Calculated properties

With DFT-r2SCAN, we obtain for a Ga atom occupying a Mg lattice site (GaMg) in MgCuP in P6$_3$/mmc, No. 194 (12.5% Ga doping) a lattice constant a of 3.887 Å, a unit-cell parameter c of 7.229 Å, an average distance from the impurity site to the 12 nearest atoms of 2.915 Å and a ΔV$_{atom}$/V$_{atom}$ of 1.931 %. Calculations on a Ga atom occupying a Ge lattice site (GaGe) in ZrCuGe in I4/mmm, No. 139 (25% Ga doping) with DFT-r2SCAN yield a lattice constant a of 3.809 Å, a unit-cell parameter c of 13.54 Å, an average distance from the impurity site to the 9 nearest atoms of 2.666 Å and a ΔV$_{atom}$/V$_{atom}$ of 0.222 %. Calculations on a Ca atom occupying a Mg lattice site (CaMg) (13-fold site) in anticotunnite magnesium silicide (1 in every 32 substituted) with DFT-r2SCAN yield a lattice constant a of 7.025 Å, a b-axis length of 4.211 Å, a unit-cell parameter c of 8.014 Å, an average distance from the impurity site to the 13 nearest atoms of 3.223 Å and a ΔV$_{atom}$/V$_{atom}$ of 1.067 %. With DFT-HSE06, we obtain for a S atom occupying an O lattice site (SO) (next to 1 Ta) in barium calcium tantalate in P$\bar{3}$m1, No. 164 (11.1% S doping) a lattice constant a of 6.112 Å, a unit-cell parameter c of 7.608 Å, an average distance from the impurity site to its closest neighbour of 2.493 Å and a ΔV$_{atom}$/V$_{atom}$ of 8.995 %.